| compound | space group | theory | result |
|---|---|---|---|
| BaFeRuP$_{2}$ | No. 119 | r²SCAN | average Bader charge of Ba 1.32 e; average Bader charge of Fe 0.51 e; average Bader charge of Ru -0.15 e; average Bader charge of P -0.84 e |
| SrMg8Ag4 | I4/mmm | r²SCAN | number of electrons in occupied 4d states per Ag atom 9.9; mean energy of the filled silver 4d states measured from the Fermi level -5.21 eV |